{"formula": "Ga3Co4Ge", "sg": "R-3m, rhombohedral", "case": "constrained to the Co4Ga3Sn lattice", "xc": "HSE", "theoretical band gap [eV]": 0.00}
{"formula": "Hf3Pb2SrO9", "sg": "Cmmm, orthorhombic", "xc": "HSE", "theoretical band gap [eV]": 4.34}